{"compound": "La2Pd5Au5", "space_group": "Pmmm", "method": "r²SCAN", "La 5d orbital occupancy per atom": 1.8, "EF-referenced center of mass of the occupied La 5d partial DOS [eV]": -3.15, "La 4f orbital occupancy per atom": 0.2, "EF-referenced center of mass of the occupied La 4f partial DOS [eV]": -2.37, "Pd 4d orbital occupancy per atom": 9.4, "EF-referenced center of mass of the occupied Pd 4d partial DOS [eV]": -2.67}
{"compound": "rhombohedral Hf3Ag2OF12", "space_group": "R-3m", "method": "r²SCAN", "F 2p orbital occupancy per atom": 5.6, "band center ε_2p − E_VBM of occupied F states [eV]": -4.22}